Calculations on MgHfCu2 (space group P4/mmm) with PET-OMat-S (machine-learned potential) yield a bulk modulus K of 76 GPa. With PET-MAD-S 1.6 (machine-learned potential), we obtain for trigonal Al2Ti3W (space group P-3m1, no. 164) a bulk modulus K of 139 GPa. With DFT-PBEsol, we obtain for LaYRu2Co2B4 (space group C222) a bulk modulus K of 133 GPa. With DFT-PBEsol, we obtain for ScRhGaAl4 (space group P4/mmm) a bulk modulus K of 107 GPa. Calculations on tetragonal CuGe3Sr (space group I4mm, no. 107) with SevenNet-0 (machine-learned potential) yield a bulk modulus K of 61 GPa. Calculations on LaPdSb (space group F-43m) with PET-OMAD-S (machine-learned potential) yield a bulk modulus K of 86 GPa. With DFT-PBEsol, we obtain for TaW2MoSi8 (space group Cmmm) a bulk modulus K of 218 GPa. Calculations on K2AcYSe4 (space group P2/m) with MACE-MPA-0 (machine-learned potential) yield a bulk modulus K of 32 GPa.